crystal; symmetry; theory; result
tetragonal Fe2Rh; I4/mmm, #139; r2SCAN meta-GGA; "per-atom electron population of the occupied Fe(3d) states 6.6; mean energy of the filled iron 3d states measured from the Fermi level -3.21 eV; per-atom electron population of the occupied Rh(4d) states 8.4; mean energy of the filled rhodium 4d states measured from the Fermi level -3.14 eV"
monoclinic Zr4CoNiBi2; Pm, #6; r2SCAN meta-GGA; N(E_F) 0.59 per eV per atom
rhombohedral Ni3Pd2; R-3m, #166; r2SCAN meta-GGA; magnetic moment per atom 0.00 Bohr magnetons per atom
triclinic RaV2(P2O7)2; P-1, #2; r2SCAN+U; "absolute value of the spin moment μ_S at the V site (SOC included) 1.53 Bohr magnetons; net spin moment with SOC 4.00 μB per formula unit"